Calculated properties

* monoclinic hafnia, sulfur-for-oxygen substitution paired with a tungsten-for-hafnium substitution (S_O–W_Hf), charge +2, on the O site with 3 Hf at 2.04 to 2.14 Å, atom: Hf with 6 O at 2.03 to 2.26 Å and 1 S at 2.58 Å, 2.6 Å from the defect: r2SCAN ground-state q_Bader(Hf) 2.60 e, change in Hf Bader charge relative to the perfect crystal -0.05 e